DFT results

[TASK] interstitial H near the interface of Al2O3 on In-terminated InAs(001), 7.1 Å into the InAs from interface 1, the upper cation-terminated (001) face of InAs against Al2O3, bonded to 1 As at charge +1, bonded to 1 In at charge -1 (remark: one site in one model; a metastable level in HSE06; its depth differs with its charge; the same calculation in HSE06 missed its lab check): transition level above valence band of InAs (0/-1) = 0.25 eV
[HSE06] H_i near HfO2/In-terminated InAs(001), 0.8 Å into the amorphous HfO2 from interface 1, the upper cation-terminated (001) face of InAs against HfO2, bonded to 1 O at charge +1, bonded to 1 Hf + 1 In at charge -1 (remark: one site in one model; one charge is only metastable; this method missed its lab check): transition level above valence band of InAs (+1/-1) = 1.32 eV, transition level below conduction band of InAs (+1/-1) = -1.08 eV, transition level above valence band of amorphous HfO2 (+1/-1) = 3.75 eV, transition level below conduction band of amorphous HfO2 (+1/-1) = 1.81 eV